[r²SCAN] Mn2Ti3O8 (space group C2/m, No. 12) (remark: not the ground state): density = 4.334 g/cc, mean nearest-neighbor separation = 1.962 Å, unit-cell parameter a = 10.53 Å, b = 5.971 Å, c lattice constant = 4.989 Å, angle β between the conventional lattice vectors a and c = 111.2 deg